DFT results

With BEEF-vdW, we obtain for Cr3Au in Pm-3n a lowest zone-centre optic mode frequency (negative when imaginary) of 63.08 cm-1.
Calculations on Bi6O8S in R-3 (at 7.5 GPa) with DFT (PBEsol) yield an atomic volume of 15.5 Å^3/atom.
With r2SCAN meta-GGA, we obtain for Ti8CoPd3 in P4/mmm (+3% biaxial strain in the (110) plane, other dimensions held) a total magnetic moment per atom of 0.06 μB per atom.
Calculations on Ge10SiC in Cm (at 1 GPa) with DFT (PBEsol) yield a density of states N(E) averaged over approximately E_F ± 0.4 eV of 0.115 states/eV per atom.
Calculations on Tl4MnSnF12 in R-3m (at 2 GPa) with DFT (PBEsol) yield a relative volume variation of -7.145 %.
Calculations on tin ditelluride (SnTe2) in Pa-3 (+3% biaxial strain in the (111) plane, other dimensions held) with r2SCAN meta-GGA (remark: doubtful) yield a density of states N(E) averaged over approximately E_F ± 0.4 eV of 0.412 states/eV per atom.
Calculations on Bi2InSbTe6 in Pm with rVV10 yield a calculated VBM–CBM gap of 0.00 eV.
With PET-OMat-S (machine-learned potential), we obtain for W3Ag2Ni in P4/mmm a ΔE_f of 0.49 eV per atom.
With DFT (PBEsol), we obtain for Zr4SnC2Sb in P-6m2 an atomic volume of 17.6 Å^3/atom.
With rev-vdW-DF2, we obtain for Bi2Sb2Se3Te3 in R-3m (R-3m order with 0% unlike pairs) an atomic volume of 30.7 Å^3/atom.
With rVV10, we obtain for NbSn2S6 in R-3 a single-crystal elastic constant C33 of 33.48 GPa, a single-crystal elastic constant C44 of 9.94 GPa and a Poisson's ratio (Voigt–Reuss–Hill average) of 0.272.
In the lab, GeSe (orthorhombic, Pnma) shows a density of 5.6 g/cm³ (298 K). Calculations on germanium selenide (GeSe) in P6_3/mmc with r2SCAN meta-GGA yield a lattice parameter a of 3.894 Å, a lattice constant c of 6.927 Å, a density of 5.535 g/cm3, an average nearest-neighbor distance of 2.838 Å, a shortest Ge–neighbor distance in the first coordination shell of 2.838 Å and a longest Ge–neighbour distance in the first coordination sphere of 2.838 Å.